Computed values

gas-phase dissociation Al(vinyl)⁻ → Al + C2H3⁻ by ωB97M-V//ωB97X-D3(BJ) (remark: not checked against measurements; more diffuse functions might bind the anion more; the ion is at best metastable) → dissociation energy (T = 0 K) 2.78 eV
the gas-phase dissociative ionization e⁻ + MoO2Cl(OMe) → MoOCl(OMe)⁺ + O + 2 e⁻ by CCSD(T)//ωB97X-D3(BJ) (remark: not checked against measurements; some of this molecule's thresholds have a large triples correction) → reaction threshold energy from thermochemistry at 0 K 14.56 eV
α-Al2O3 (R-3c), vacancy of O next to a vacancy of O, in its lowest form at each charge by HSE (remark: not checked against measurements) → algebraically smallest eigenvalue of P_ij, the elastic dipole tensor, in the 0 charge state (positive if the crystal expands) -6.7 eV, middle principal value of the elastic dipole tensor P_ij at q = 0 (positive = expands the crystal) -2.5 eV, largest principal value of the elastic dipole tensor in charge state 0 (positive for lattice expansion) -0.8 eV
amorphous InGaZnO4, O atom (bonded to 2 In, 1 Ga and 1 Zn; 2.52 Å from the defect) at an O vacancy holding one H (charge +1; as H on metal; the missing O was bonded to 2 In, 1 Ga and 1 Zn; nearest metals Ga at 2.0 Å, In at 2.3 Å, Zn at 2.3 Å, In at 2.4 Å and Zn at 3.3 Å) by r²SCAN (remark: such values missed their lab check; a learned potential made the glass) → ¹⁷O QCC (C_Q) 1.88 MHz, quadrupolar asymmetry parameter η_Q 0.32